Compound, Space group, Case, Theory, V/N [Å³/atom]
calcium monoselenide, No. 194, -, B1WC, 26
GeIrRu₃Si₂Zr₂, No. 38, -, HSE, 15
ordered Hf₀.₅Zr₀.₅Se₅, No. 38, -, optPBE-vdW, 27
ZnNi5, P-62m, -, r²SCAN, 11
Pt₂Se₆Sn, No. 12, -, r2SCAN+D3(BJ), 23
Ag₃Pt, No. 221, external pressure of 4 GPa, TPSS, 16
InSbSe2, C2/m, -, GGA-PBEsol, 30
Ir₃V₂Zn, No. 123, -, vdW-DF2, 15
LiS8, Cm, at 3 GPa, GGA-PBEsol, 19
BaHMgP, No. 129, -, r²SCAN, 22
Ca3Ag2Ga, P4/mmm, -, HSE, 26
La₃Sb₂Te, No. 164, -, OFR2, 34